Simulation summary

Q: What does r2SCAN+rVV10 give for a H monomer on the bare WC(0001) surface with W termination?
A: The d(ad–W), shortest, most stable site is 1.97 Å, the adatom height at the lowest-energy site, relative to the outermost atom of the clean surface is 1.00 Å, the Bader partial charge at the energetically preferred site is -0.58 e and the abs(ms) of the adatom from Hirshfeld partitioning, lowest-energy adsorption site is 0.00 μB.

Q: What does r2SCAN+rVV10 give for a single Al adatom on Al(111) with W in a quarter of its top layer (remark: the added element's arrangement is assumed)?
A: The d(ad–W), shortest, most stable site is 2.53 Å, the adatom height at the lowest-energy site, relative to the outermost atom of the clean surface is 1.96 Å and the abs(ms) of the adatom from Hirshfeld partitioning, lowest-energy adsorption site is 0.00 μB.